First-principles data

* C6HF2N3O6 (C2), at 1.5 GPa: DD-RSH-CAM calculated lowest direct band-gap energy E_dir 6.362 eV